Computed values

We ran optB88-vdW on Cl substituting for S in TaMoSSe3 in P3m1 (1 in 4) and found that its density of states within about 0.4 eV of the Fermi level is 0.272 states/eV per atom.
We ran PBE on AgInSSe in R3m (remark: doubtful) and found that its density of states within about 0.4 eV of the Fermi level is 0.199 states/eV per atom.